First-principles data

tetragonal Ag3CuZn12 (P4/mmm)
functional: DFT-PBEsol
density of states within about 0.4 eV of the Fermi level: 0.276 states/eV per atom

Y3Pt2Au3 (P31m), neutral Pt-on-Au antisite, 24-atom cell
functional: DFT-HSE06
density of states within about 0.4 eV of the Fermi level: 0.454 states/eV per atom

orthorhombic N4Ti2Zr (Cmcm), Se(N) defect (next to 2 Ti and 2 Zr), 1 in 24
functional: vdW-DF3-opt1
density of states within about 0.4 eV of the Fermi level: 0.097 states/eV per atom

monoclinic Al5BaMg7 (Cm), V(Al)^0 defect (next to 3 Al and 7 Mg), 26-atom cell
functional: sX-LDA
density of states within about 0.4 eV of the Fermi level: 0.377 states/eV per atom

trigonal CV2 (P-3m1), Bi(V) defect, 16.7% Bi
functional: mBEEF
density of states within about 0.4 eV of the Fermi level: 0.556 states/eV per atom

body-centered cubic vanadium, Ge(V) defect, 1 in 32
functional: BEEF-vdW
density of states within about 0.4 eV of the Fermi level: 1.579 states/eV per atom

rhombohedral Al4IrNiRu2 (R-3m)
functional: r2SCAN+rVV10
density of states within about 0.4 eV of the Fermi level: 0.184 states/eV per atom

Mg2FeCo3 (R-3m)
functional: PBEsol+SOC
density of states within about 0.4 eV of the Fermi level: 1.085 states/eV per atom
largest spin moment on one atom: 2.385 μB
largest orbital moment on one atom, in size: 0.082 μB

rhombohedral Be17Ta2 (R-3m), V(Be)^0 defect (10-fold site), 38-atom cell
functional: DFT-PBEsol
density of states within about 0.4 eV of the Fermi level: 0.192 states/eV per atom

monoclinic ClPd12Se15 (Pm)
functional: DFT-HSE06
density of states within about 0.4 eV of the Fermi level: 0.373 states/eV per atom

tetragonal Co2NiTe4 (I4_1/amd), V(Ni)^0 defect, 28-atom cell
functional: DFT-PBEsol
remark: doubtful: it relaxed to a cell whose proportions differ from the given one's by over 8%
density of states within about 0.4 eV of the Fermi level: 0.459 states/eV per atom

orthorhombic N4YZr3 (Cmmm), V(N)^0 defect (next to 1 Y and 5 Zr), 32-atom cell
functional: r2SCAN+SOC
density of states within about 0.4 eV of the Fermi level: 0.280 states/eV per atom

rhombohedral Sb3Se4 (R-3m)
functional: rev-vdW-DF2
density of states within about 0.4 eV of the Fermi level: 0.375 states/eV per atom

triclinic N2Ti5 (P-1)
functional: MS-PBEl
density of states within about 0.4 eV of the Fermi level: 0.653 states/eV per atom

CuMnZrS4 (Imma), neutral Mn-on-Zr antisite, 28-atom cell
functional: DFT-PBEsol
density of states within about 0.4 eV of the Fermi level: 0.517 states/eV per atom
spin polarisation near the Fermi level: -10.17 %
net spin moment of the cell: 15.16 μB
largest spin moment on one atom: 3.044 μB

Co7Ge2Si2 (P3m1), neutral O interstitial, 33-atom cell
functional: DFT-PBEsol
density of states within about 0.4 eV of the Fermi level: 1.050 states/eV per atom
spin polarisation near the Fermi level: -23.58 %
net spin moment of the cell: 7.695 μB
largest spin moment on one atom: 0.935 μB

trigonal BaBiO6Pt (P312), N(O) defect, 1 in 18
functional: DFT-PBEsol
density of states within about 0.4 eV of the Fermi level: 0.549 states/eV per atom

orthorhombic RuTi2 (Cmcm)
functional: mBEEF
density of states within about 0.4 eV of the Fermi level: 0.742 states/eV per atom

trigonal FeGe3Mn4 (P-31m), V(Mn)^0 defect (8-fold site), 32-atom cell
functional: DFT-HSE06
density of states within about 0.4 eV of the Fermi level: 0.295 states/eV per atom
spin polarisation near the Fermi level: -21.46 %
net spin moment of the cell: 62.77 μB
largest spin moment on one atom: 3.877 μB

Sr4RuFe3O12 (P4/mmm)
functional: MS1
density of states within about 0.4 eV of the Fermi level: 0.193 states/eV per atom
spin polarisation near the Fermi level: 13.48 %
largest spin moment on one atom: 3.898 μB

trigonal Pt3Se8Ti (P-3m1)
functional: GFN1-xTB (tight binding)
density of states within about 0.4 eV of the Fermi level: 0.711 states/eV per atom

rhombohedral BaNi4O8 (R-3m), Co(Ni) defect (site 1 of 2), 25% Co
functional: MS-PBEl
density of states within about 0.4 eV of the Fermi level: 0.415 states/eV per atom
spin polarisation near the Fermi level: 82.64 %
net spin moment of the cell: 1 μB
largest spin moment on one atom: 0.339 μB

monoclinic S3Se3Sn4Te2 (Pm), As(S) defect (site 3 of 3), 1 in 6
functional: rVV10
density of states within about 0.4 eV of the Fermi level: 0.341 states/eV per atom

tetragonal O4VW (I4_1md), N(O) defect (next to 2 V and 1 W), 12.5% N
functional: DFT-HSE06
density of states within about 0.4 eV of the Fermi level: 0.221 states/eV per atom